Computed values

formula; space group; method; remark; formation energy from the elements [eV per atom]
AgYSrSSe2; Cmcm; PET-MAD-S 1.6+D3(BJ) (machine-learned potential); -; -1.85
TiHfGe2Te2; P4mm; GGA-PBEsol; -; -0.69
Nb2TaS6; Cm; rVV10; -; -1.16
SnCdPbTe3; Imm2; HSE06 hybrid DFT; doubtful: it includes the strain energy of another functional's geometry; -0.36
Zn2SeTe; I-42d; r²SCAN+D4; doubtful: it includes the strain energy of another functional's geometry; -0.68
ZrHf3S5Te3; P3m1; r2SCAN meta-GGA; doubtful: it includes the strain energy of another functional's geometry; -1.50
NaInZrF6; P312; MS-B86bl; -; -2.96
PbSr2S3; P-3m1; HSE06 hybrid DFT; doubtful: it includes the strain energy of another functional's geometry; -1.74
Rh2Ru4TiTa; P4/mmm; PET-OMat-S (machine-learned potential); -; -0.32
W3Mo5; P4mm; PET-MAD-S 1.6 (machine-learned potential); -; 0.00
Zn2GeSiSbP3; P1; rev-vdW-DF2; doubtful: it includes the strain energy of another functional's geometry; -0.15
K2Sb2STe2Se; P1; TPSS; doubtful: it includes the strain energy of another functional's geometry; -0.63